DFT results

Within PET-MAD-S 1.6 (machine-learned potential), Ta₂TiSi₂ (P4/mbm, tetragonal) (remark: without LO-TO splitting) is found to have a highest zone-center phonon of 473 cm-1.
RhNiF₆ (R3̄, rhombohedral) (+2.4% (0001) biaxial strain, out-of-plane dimension fixed) was studied in PET-OMat-S (machine-learned potential) (remark: without LO-TO splitting), where its highest zone-center phonon equals 585 cm-1.